First-principles data

formula  symmetry  system  method  remark  result  experiment
luzonite Ga3AlAs4  P-43m  interstitial As  r2SCAN with HSE06 band edges  -  unpaired electron number in the q = +1 state 0.00; unpaired electron number in the q = 0 state 1; unpaired electron number in the q = -1 state 0.00  -
(110) K₂Be(SeO₄)₂·2H₂O surface  P2₁/c, #14  top layer OH (out of O₃H₃), then H (out of SeH), O (out of O₂H), OH (out of O₂H), Se (out of SeH), O₂H₂ (out of O₃H₃) and 2 O, from the bulk band edges  DFT-HSE06  -  ionization potential (IP) 8.51 eV  -
Ba₃NF₃  P2₁/m, #11  barium self-interstitial  DD-RSH-CAM  further charges may be stable  (2+/+) thermodynamic transition level above the valence band edge 2.60 eV; (2+/+) thermodynamic transition level below the conduction band edge 0.87 eV; (+/0) thermodynamic transition level above the valence band edge 2.85 eV; (+/0) thermodynamic transition level below the conduction band edge 0.62 eV  -
BaSb₂O₆  P3̄1m, #162  silicon incorporated on the antimony sublattice, in the growth that favours it most  r2SCAN with HSE06 band edges  further charges may be stable  formation energy with the Fermi level at midgap 2.31 eV  -
Bi2Pt2O7  Fd-3m  (111) surface, ending in 3 O over BiPt3, from the bulk band edges  DFT-HSE06  -  ionization potential (IP) 5.18 eV  -
(001) SrCu₂S₂ surface  Pnma, #62  top layer SrS, then Cu, from the bulk band edges  DFT-HSE06  -  ionization potential (IP) 3.58 eV  -
TiRhAs  Pnma, #62  Rh/Ti site exchange, charge: 0  DFT-r2SCAN  -  antisite pair formation energy (nearby sites) 2.27 eV  -
quartz (SiO₂)  P3₂21, #154  pair made of boron incorporated on the silicon sublattice and germanium incorporated on the silicon sublattice  PBE0  -  complex binding energy for (B_Si-Ge_Si)⁰ from B_Si⁰ + Ge_Si⁰ (positive means attraction) 0.10 eV  -
(001) BaAg₂Te₂ surface  Pnma, #62  top layer Te, then Ag  r2SCAN+rVV10  -  γ_surf 0.69 J m⁻²  -
(101) ordered CdSn₀.₅Ge₀.₅As₂ surface  I4̄, #82  top layer half a layer of Cd, then As  r2SCAN+rVV10  -  mean E_surf 0.82 J m⁻²; half the trace of the mean surface stress tensor (tensile positive) 0.6 N/m  -
Ag₂NiRhO₄  P2/m, #10  -  DFT-r2SCAN  -  net magnetization 0.12 T; spin polarization ratio at the Fermi level 100 %  -
ZrFeSi  Pnma, #62  -  DFT-r2SCAN  -  mean atomic volume 15.4 Å3/atom  -
NbSbO4  Pna21  interstitial O  r2SCAN with HSE06 band edges  further charges may be stable  ZPL position for electron capture by a center of charge +2 2.76 eV; d_FC (electron capture, initial charge state +2) 2.09 eV  -
HfZrO4  Pc  W on Hf's site next to a vacancy of O, an ordered alloy  DFT-r2SCAN  -  metastable (0/-) thermodynamic transition level above the valence band edge 3.79 eV; metastable (-/2-) thermodynamic transition level above the valence band edge 3.70 eV  -
ordered BeGeAs₁.₅P₀.₅  C2, #5  missing arsenic atom, site 2a at 0 0.77 0  r2SCAN with HSE06 band edges  -  luminescence band width at 300 K for capture of a hole by the defect with charge -1 0.21 eV  -
Ca₂Hf₇O₁₆  R3̄, #148  vanadium incorporated on the hafnium sublattice, site 3a at 0 0 0  r2SCAN with HSE06 band edges  further charges may be stable  (+/0) thermodynamic transition level above the valence band edge 2.40 eV; (+/0) thermodynamic transition level below the conduction band edge 3.57 eV; (0/-) thermodynamic transition level above the valence band edge 3.23 eV; (0/-) thermodynamic transition level below the conduction band edge 2.74 eV; (-/2-) thermodynamic transition level above the valence band edge 4.53 eV; (-/2-) thermodynamic transition level below the conduction band edge 1.45 eV  -
(010) Pt₂B surface  Pnnm, #58  top layer Pt, then B  DFT-r2SCAN  -  average surface stress (f_xx + f_yy)/2 (positive in tension) 2.1 N/m  -
zinc-blende ZnS  F4̄3m, #216  aluminum incorporated on the zinc sublattice  DFT-HSE06  shallow levels aren't counted  only stable charge state 1 e  -
P₄ON₆  Pnnm, #58  oxygen on the nitrogen site, site 8h at 0.18 0.88 0.3, in equilibrium with the phases into which the crystal would decompose  r2SCAN with HSE06 band edges  -  formation energy with the Fermi level at midgap 1.20 eV  -
Al₁₁O₁₅N  P1, #1  carbon incorporated on the nitrogen sublattice  r2SCAN with HSE06 band edges  -  (0/-) thermodynamic transition level above the valence band edge 3.29 eV; (0/-) thermodynamic transition level below the conduction band edge 2.67 eV  -
(100) GeSe₂ surface  Ibam, #72  top layer Se, then Ge, from the bulk band edges  r2SCAN+rVV10  -  ionization potential (IP) 6.00 eV  -
Ba2MgTeO6  Fm-3m  (100) surface, ending in half a plane of Ba over O, from the bulk band edges  DFT-r2SCAN  -  EA 1.29 eV  -
gunningite (ZnSO₄·H₂O)  -  (111̄) surface plane, top layer O, then SOH, from the bulk band edges  DFT-r2SCAN  -  ionization potential (IP) 8.87 eV  -
La₃Ir₃O₁₁  Pn3̄, #201  Ir/La site exchange, charge: 0  DFT-r2SCAN  -  antisite pair formation energy (nearby sites) 4.61 eV  -
rutile (TiO₂)  -  pair made of magnesium incorporated on the titanium sublattice and niobium incorporated on the titanium sublattice  DFT-HSE06  sensitive to the host's soft mode; the host may rearrange around Mg_Ti–Nb_Ti(+1)  complex binding energy for Fermi level at the host's own trapped hole's level (positive means attraction) 0.10 eV  -
(103) NbN surface  I4₁md, #109  top layer N, then NbN, from the bulk band edges  DFT-HSE06  -  EA 3.18 eV  -
RbO3  P21/c  (10-1) surface, ending in O over Rb  DFT-r2SCAN  -  Δz of surface O (positive away from the slab center) -0.03 Å  -
Sr₄Ti₄O₁₁  Amm2, #38  -  DFT-r2SCAN  -  net magnetization 0.10 μB/atom  -
(111̄) CuC₂NH₂Br surface  P1̄, #2  top layer Cu, then NH  r2SCAN+rVV10  -  γ_surf 0.17 J m⁻²  -
CaIrO3-type MgGeO₃  -  missing oxygen atom, site 8f at 0 0.37 0.56  DD-RSH-CAM  further charges may be stable  (2+/0) thermodynamic transition level above the valence band edge 4.24 eV; (2+/0) thermodynamic transition level below the conduction band edge 2.00 eV; (0/2-) thermodynamic transition level above the valence band edge 5.48 eV; (0/2-) thermodynamic transition level below the conduction band edge 0.76 eV  -
3R delafossite YCuO₂  -  -  DFT-r2SCAN  -  computed VBM–CBM gap 2.92 eV  YCuO2 (phase not stated): optical gap 3.5 eV
PbUO₄  Pbcm, #57  bismuth incorporated on the lead sublattice  r2SCAN with HSE06 band edges  further charges may be stable  unpaired electron number in the q = +1 state 0.00; unpaired electron number in the q = 0 state 1  -